CaPt2Y in Fm-3m by DFT-PBEsol => e-ph coupling constant 0.222, mean free path of electrons at 300 K 16.48 nm
Al4AsInP4 in R3m by GFN1-xTB (tight binding) => lowest zone-centre optic mode frequency (negative when imaginary) 40.38 1/cm
Mg4ScSr in F-43m, uniaxial strain ε = +0.8% along [110] by hybrid DFT (HSE06) => density of states within about 0.2 eV of the Fermi energy 0.583 states/eV per atom, ΔE vs. the undeformed cell 0.241 meV/atom, uniaxial stress (+ tensile, − compressive) 0.410 GPa
Ag3Ti in P6_3/mmc, under biaxial strain of -1% in the (0001) plane by MACE-MPA-0 (machine-learned potential) (remark: without LO-TO splitting) => highest phonon wavenumber at q = 0 (without LO–TO splitting) 190 1/cm
LiNaO3Sn in C2 by DFT (r2SCAN) => static relative permittivity 7.8
C4HfNb2Ti in P2/m by HSEsol => computed bandgap energy 0.00 eV
C2GeSi in P-6m2, under an applied pressure of 3 GPa by rev-vdW-DF2 (remark: without LO-TO splitting) => highest phonon wavenumber at q = 0 (without LO–TO splitting) 931 1/cm
Al3Ga5N7Sb in P3m1 by mBEEF (remark: doubtful: it includes the strain energy of another functional's geometry) => formation energy from the elements -0.74 eV atom⁻¹
Cl6CsNa2Y in R3 by DFT-PBEsol => formation energy from the elements -2.11 eV atom⁻¹
HfNbSi2Y2 in P-4m2, with the lattice vectors of Y2TaNbSi2 by DFT (r2SCAN) => density of states within about 0.2 eV of the Fermi energy 0.837 states/eV per atom, directionally averaged bare plasma frequency 2.716 eV, basal-plane Drude plasma energy ħω_p 2.918 eV, ω_p ∥ c 2.257 eV, ρ × λ (directional average) 21.47 10⁻¹⁶ Ω m², ρλ perpendicular to the c-axis 17.88 10⁻¹⁶ Ω m²
OS3Zn4 in P-43m by hybrid DFT (HSE06) => computed bandgap energy 2.30 eV
MoNb3Ru2 in P4/mmm by hybrid DFT (HSE06) => lowest zone-centre optic mode frequency (negative when imaginary) 97.58 1/cm
HfRhPtZn in I-4m2 by HISS+SOC => computed bandgap energy 0.00 eV
hexagonal SeZn, ε_biax = -4.5% in the (10-10) plane, all other strains zero by PBEsol+D3(BJ) => static relative permittivity 8.9; vs expt.: unstrained SeZn (F-43m): static permittivity = 9.25 (300 K)
MgO3V in Cmcm by PET-OMat-S (machine-learned potential) (remark: without LO-TO splitting) => highest phonon wavenumber at q = 0 (without LO–TO splitting) 950 1/cm
CaCo2Si2 in I4/mmm by DFT-PBEsol => density of states within about 0.4 eV of the Fermi energy 0.500 states/eV per atom, maximum zone-centre vibrational frequency of the computational cell 403.5 1/cm
AsB5P3Sb in R3m by GFN1-xTB (tight binding) => computed bandgap energy 1.00 eV
Cd7HgS8 in P3m1 by DFT (r2SCAN) => atomic volume 25.5 A^3/atom
Ta2V5 in I4/mmm by hybrid DFT (HSE06) (remark: without LO-TO splitting) => highest phonon wavenumber at q = 0 (without LO–TO splitting) 287 1/cm
Ga2HgSe2 in C2/m by DD-RSH-CAM => computed bandgap energy 1.88 eV
Ba2RuRhGe2 in P-4m2 by vdW-DF-C09 (remark: without LO-TO splitting) => highest phonon wavenumber at q = 0 (without LO–TO splitting) 239 1/cm
AsCuS in P-3m1, under biaxial strain of -2.4% in the (10-10) plane by DFT (r2SCAN) => lowest zone-centre optic mode frequency (negative when imaginary) 52.94 1/cm
AgBeCuS4Si in I-4 by DFT-PBEsol => computed bandgap energy 1.46 eV
Sc4Se3SCl4 in Fmm2 by r2SCAN+rVV10 (remark: doubtful) => directional harmonic mean hole mass ⟨1/m_h*⟩⁻¹ 0.606 mₑ
AuNi2Pt3 in P4/mmm by DFT (LDA) => magnetic moment 0.26 Bohr magnetons per atom
Al2PdZr2 in P4/mbm by DFT (r2SCAN) => density of states within about 0.2 eV of the Fermi energy 0.394 states/eV per atom
Sn4S5 in I4/m by DFT (r2SCAN) (remark: without LO-TO splitting) => highest phonon wavenumber at q = 0 (without LO–TO splitting) 206 1/cm
MoNiSi2 in P4/nmm by r2SCAN+SOC => atomic volume 12.9 A^3/atom
hexagonal LiO in P63/mmc, +1.6% biaxial strain in the (0001) plane by PET-OMat-S (machine-learned potential) => lattice thermal conductivity (κ_xx + κ_yy + κ_zz)/3 at 300 K 3.998 W m-1 K-1, lattice thermal conductivity perpendicular to the c axis at 300 K 4.111 W m-1 K-1, phonon thermal conductivity along the c-axis at 300 K 3.772 W m-1 K-1, direction-averaged lattice contribution to the thermal conductivity at 300 K with every element isotopically pure 4.025 W m-1 K-1
Hf2OTi2 in P4/mmm by HSEsol => computed bandgap energy 0.00 eV
SSeTeZn3 in Imm2 by PET-OMat-S (machine-learned potential) => formation energy from the elements -0.63 eV atom⁻¹
BaRb2Te4Th in P2/m by rev-vdW-DF2 (remark: doubtful: it includes the strain energy of another functional's geometry) => formation energy from the elements -1.38 eV atom⁻¹